Calculated properties

According to PBEsol, ordered Mg0.5Zn0.5Te (space group Pmc2_1) has a cell volume per atom of 30.6 A^3/atom.
According to PBEsol, HfZr2TiO8 (space group P-42m) (-0.5% biaxial strain in the (100) plane) has a cell volume per atom of 10.6 A^3/atom.
According to r2SCAN, Co3Al2Ge2 (space group Immm) has a cell volume per atom of 12.7 A^3/atom.
At the LDA level, Ge2BiSbTe5 (space group R3m) shows a cell volume per atom of 29.8 A^3/atom.
According to SCAN+rVV10, ordered Rb0.8K0.2H (space group R-3m) has a cell volume per atom of 25.4 A^3/atom.
According to PBEsol, HfTaNb4N6 (space group P-6m2) has a cell volume per atom of 10.6 A^3/atom.
At the r²SCAN+rVV10 level, ordered AuGaPSb0.5As0.5 (space group P2) shows a cell volume per atom of 22.5 A^3/atom.
At the HSE06 level, GePb2Te3 (space group P-3m1) shows a cell volume per atom of 31.7 A^3/atom.